omeiite (OsAs2) (No. 58), T/K = 300 | r2SCAN meta-GGA | lattice thermal conductivity within one 100 nm grain (a): 14 W/(m K) | lattice thermal conductivity within one 100 nm grain (b): 16 W/(m K) | lattice thermal conductivity within one 100 nm grain (c): 18 W/(m K)